SiI4 on hydroxylated anatase TiO2(001) with 4.7 terminal OH per nm², molecular adsorbate, areal density 0.78 nm⁻² | r²SCAN+rVV10 (remark: the real surface's reconstruction is left out) | E_def,surf 0.02 eV | E_def(adsorbate) 0.01 eV | interaction energy of the deformed adsorbate and surface -0.71 eV | ΔEc,nl on adsorption (nonlocal dispersion term) -0.44 eV | ΔE_ZPE on adsorption 0.01 eV | highest harmonic vibrational frequency of the adsorbate 410 cm⁻¹
SiMe4 adsorbed on amorphous Si3N4 with 4.3 NH2 and 4.3 NH per nm², molecular adsorbate, areal density 0.86 nm⁻² | r²SCAN+rVV10 (remark: one small patch, and a learned potential made the glass; the surface is metastable, as it has a lower form) | E_def,surf 0.00 eV | E_def(adsorbate) 0.01 eV | interaction energy of the deformed adsorbate and surface -0.47 eV | ΔEc,nl on adsorption (nonlocal dispersion term) -0.32 eV